formula  space group  case  theory  remark  result
Hf2ZrCr2N5  R-3m  neutral N interstitial, 40-atom cell  r²SCAN  -  density of states N(E) averaged over approximately E_F ± 0.4 eV 0.228 states/eV per atom; spin polarization around the Fermi energy -11.59 %; net spin magnetic moment per cell 21.6 μB; largest local magnetic moment (spin contribution) 2.513 μB
Ti2WAl  P4/mmm  -  PBEsol+DMFT  -  theoretical band-gap energy 0.0 eV
TlHSnF6  P1  -  GGA-PBEsol  -  lattice parameter along the a axis 4.849 angstrom; lattice constant b 5.475 angstrom; unit-cell parameter c 5.901 angstrom
ScInO  R-3m  -  LDA  doubtful: it includes the strain energy of another functional's geometry  E_f -2.3 eV/atom
PtZn3 (100) surface  Pmmn  6.5 Å film  r²SCAN+SOC  -  density of states N(E) averaged over approximately E_F ± 0.2 eV 0.359 states/eV per atom
Mn3Co4Ga (100) surface  I4/mmm  9.9 Å film  GGA-PBEsol  -  net magnetic moment μ 1.5 μB/atom
ordered K0.5Na0.5H  P4/mmm  -  GGA-PBEsol  -  bulk modulus B_0 19 GPa
CrPt2Pd  P4/mmm  Mn substitutional on Cr, 1 in 8  SevenNet-0 (machine-learned potential)  -  substitutional energy -0.2 eV
Ba2Ta2O7  Cmcm  K substitutional on Ba (12-fold site), 1 in 8  r²SCAN  -  lattice parameter along the a axis 4.041 angstrom; lattice constant b 27.17 angstrom; unit-cell parameter c 5.872 angstrom; mean dopant-site bond length (CN = 12) 2.875 angstrom; per-atom volume change ΔV/V_0 -0.929 %
Y2SnTe4 (001) surface  C2/m  13.5 Å film  HSE12s+SOC  doubtful: it includes the strain energy of another functional's geometry  surface energy γ 0.9 J/m2
CsAuTe  Pmma  (001) surface, 21.8 Å film  HSE  -  theoretical lowest direct bandgap 1.856 eV
Fe5Co3Pd2  P4/mmm  (101) surface, 8.1 Å film  r²SCAN  doubtful: the result may have an error that comes from the set-up or the analysis  largest local magnetic moment (spin contribution) 3.396 μB
Y3Ir2NiAl3  P-62m  (10-10) surface, 17.9 Å film  MACE-MPA-0 (machine-learned potential)  -  surface energy γ 1.4 J/m2
yttrium zirconate  C2/m  N substitutional on O (4-fold site), 1 in 21  HSE  -  theoretical maximum bandgap in the neighbourhood of the Fermi energy 2.862 eV; theoretical HOMO-LUMO gap 2.364 eV; net spin magnetic moment per cell 1 μB; largest local magnetic moment (spin contribution) 0.704 μB
WPt  Amm2  Pd substituting for Pt (next to 4 Pt and 8 W), 1 in 18  r²SCAN  -  lattice parameter along the a axis 4.487 angstrom; lattice constant b 8.467 angstrom; unit-cell parameter c 4.845 angstrom; mean dopant-site bond length (CN = 12) 2.799 angstrom; per-atom volume change ΔV/V_0 -0.059 %
CaRuCuSi2  -  (100)-oriented slab, about 8 Å thick, with Mg for the outermost Ca  HSE12s  -  work function φ 4.5 eV